We ran LAK on r²SCAN geometries on an O atom (bonded to 2 In, 1 Ga and 1 Zn at 1.84 to 2.20 Å) in non-crystalline In–Ga–Zn oxide with [In]:[Ga]:[Zn] = 2:1:3 (melt-quench model no. 3, without defects) (remark: such values missed their lab check; a learned potential made the glass) and found that its ¹⁷O quadrupolar coupling constant C_Q is -1.61 MHz.
When vanadium diffusing by the vacancy mechanism in nickel monoaluminide [Pm-3m, #221] (substitutional on the Ni site, paired with V_Ni) is calculated with optB86b-vdW on r²SCAN geometries (remark: not checked against measurements; an upper bound; activation energies built on it missed their lab check), the migration energy for three-dimensional diffusion is 2.58 eV and the highest saddle-point energy for solute jumps, relative to the most stable solute–vacancy pair is 2.24 eV.
We ran transition-state theory with Eckart tunneling on PW6B95-D3(BJ)//ωB97X-D3(BJ) on the gas-phase protolysis Mo(OH)2F4 + H2O → Mo(OH)3F3 + HF (remark: the same calculation in ωB97M-V missed its lab check on rates) and found that its log₁₀ of the second-order rate constant (cm³ molecule⁻¹ s⁻¹) in the infinite-pressure limit at 100 °C is -21.6, its log₁₀ of the second-order rate constant (cm³ molecule⁻¹ s⁻¹) in the infinite-pressure limit at 200 °C is -20.1, its log₁₀ of the second-order rate constant (cm³ molecule⁻¹ s⁻¹) in the infinite-pressure limit at 300 °C is -19.1 and its log₁₀ of the second-order rate constant (cm³ molecule⁻¹ s⁻¹) in the infinite-pressure limit at 400 °C is -18.3.
When a Si atom (in H8NSi3; bonded to 2 H and N, and to O of the surface) of reacted trisilylamine (split into H8NSi3 (on Ga and O) and H (on Ga)) on pristine β-Ga2O3(010) (at a coverage of 0.73/nm²) is calculated with PBEsol ΔSCF on r²SCAN+rVV10 geometries (remark: its lab check passed, but had no case like this; the surface is metastable, as it has a lower form; other products may be lower), the Si 2p3/2 binding energy (referenced to the vacuum level of the adsorbate-free surface, calibrated to one measured line) is 107.76 eV.
We ran LAK on r²SCAN geometries on an O atom (bonded to 2 Ga and 1 Zn; 3.29 Å from the defect) at interstitial H (charge -1; as H on metal; nearest metals Zn at 1.6 Å, Zn at 2.0 Å, Zn at 2.7 Å, Zn at 2.9 Å and Zn at 3.0 Å) in amorphous Ga-Zn-O with Ga:Zn = 1:2 (remark: such values missed their lab check; a learned potential made the glass; usually not the lowest form at this charge; includes a lasting rearrangement of the glass) and found that its ¹⁷O quadrupolar coupling constant C_Q is 3.64 MHz.
We ran r²SCAN+rVV10 on a regular Si-O bond adjacent to the SiO2/Si(001) interface (0.7 Å into the amorphous SiO2 from interface 1, total charge 0, reaction: among the atoms of Si-O + HF, a step that breaks F-H and forms Si-F and O-H) (remark: one path at one site in one model; a more direct path may be much lower; the reactants have a lower arrangement; not checked against measurements) and found that its E_a,fwd is 0.94 eV.
When GaAlAs2 (P-4m2) with Te on 3.12% of the As sites (6.8×10²⁰ cm⁻³) (ordered alloy, periodic array of neutral dopants, at the undoped r2SCAN lattice, no spin-orbit coupling) is calculated with LAK on r²SCAN geometries (remark: not checked against measurements; the sampled k-points may miss some valleys), the Fermi energy E_F above the conduction-band minimum (CBM) is 0.374 eV.
We ran HSEsol on a Mg dopant on an Al site paired with a Si dopant on an Al site in α-alumina [R-3c, #167] (most stable geometry for each charge state) (remark: the pair may not be bound; its two charges lie on unlike sites or axes; not checked against measurements) and found that its (0/-2) thermodynamic transition level above the valence band edge is 7.54 eV, its pressure derivative of the (0/-2) level position above the valence-band maximum is 39 meV/GPa and its pressure coefficient of E_C − ε(0/-2) is 10 meV/GPa.
We ran LDA + Kubo-Greenwood on PBEsol geometries on a random distribution of N on the Ni sublattice of Al3Ni2 [P-3m1, #164] (Ni-site fraction 15%, overall site fraction 6.0/100, no phonons, direction-averaged) (remark: many defects may have changed form on relaxing) and found that its residual resistivity ρ_0 is 117 μΩ·cm and its residual resistivity per unit defect concentration is 20 μΩ cm per % of sites.
We ran RPBE on diffusion of the pair of substitutional Cu and a vacancy on Al sites in bulk L12 Al3Sc (remark: not checked against measurements) and found that its migration energy is 1.01 eV.
When Al on Zr's site next to Ta on Zr's site in monoclinic ZrO2 [P21/c] (in its lowest form at each charge) is calculated with HSE (remark: not checked against measurements), the lowest eigenvalue of the elastic dipole tensor in charge state 0 (positive for lattice expansion) is -19.7 eV, the middle principal value of the elastic dipole tensor P_ij at q = 0 (positive = expands the crystal) is -12.6 eV and the elastic dipole tensor, max. principal value (q = 0, > 0 for expansion) is -7.0 eV.
We ran RPBE-D3//r²SCAN+rVV10 on pyridine adsorbed on fluorinated bixbyite Y2O3(111), with 9.3 F per nm² (coverage 0.52 × 10¹⁴ cm⁻², molecular state) (remark: not checked against measurements; one of several forms of this termination) and found that its energy of adsorption, negative when adsorption is favorable is -0.93 eV.
We ran r²SCAN on an extra Ga atom in amorphous W36Si14N50 (relaxed from the largest voids, mean over sites) (remark: a learned potential made the glass) and found that its QTAIM charge of Ga at the saddle point of the hop with the smallest migration barrier is 0.86 e, its V_Bader(Ga) at the lowest-barrier saddle point is 13.6 Å³, its on-site magnetic moment of gallium at the saddle point of the lowest-activation-energy hop is 0 Bohr magnetons and its closest-atom distance from Ga at the transition state of the lowest-barrier diffusion hop is 2.02 Å.
When a free-standing 1.13 nm thick (111) film of Pt [Fm-3m] (5 atomic layers, with 7.5 Cl atoms/nm² adsorbed in an ordered layer on the top face, 300 K, current along [1-21]) is calculated with r²SCAN on rescaled PBEsol geometries (remark: not checked against measurements; the adsorbed atoms are so close that they probably repel and overlap), the ballistic electrical conductance per unit width with a rigid -0.2 eV shift of the Fermi level is 21.9 G₀/nm, the ballistic electrical conductance per unit width with a rigid -0.1 eV shift of the Fermi level is 22.8 G₀/nm, the ballistic electrical conductance per unit width with a rigid +0.1 eV shift of the Fermi level is 18.8 G₀/nm and the ballistic electrical conductance per unit width with a rigid +0.2 eV shift of the Fermi level is 16.8 G₀/nm.
When the cleavage of the Ge–Ge bond in Ge(GeH3)(OH)2-GeH3 (Ge cluster model) by F⁻ in aqueous solution (4 additional explicit H₂O, etchant at 1 mol L⁻¹, alternative pathway (direct, no adduct) rather than the lowest found) is calculated with PBE0-D3(BJ)/SMD//B3LYP-D4 (remark: this method missed its lab check; ωB97M-V's barriers for Ge and SiGe are far above those from measured etch rates), the largest free energy barrier at 25 °C measured from the reactants or any preceding minimum is 106.8 kJ/mol.
When an O atom (bonded to 2 In and 1 Ga at 1.86 to 2.23 Å) in amorphous In-Ga-O with In:Ga = 2:1 (melt-quench model no. 6, without defects) is calculated with LAK on r²SCAN geometries (remark: such values missed their lab check; a learned potential made the glass), the ¹⁷O quadrupolar coupling constant C_Q is 5.08 MHz.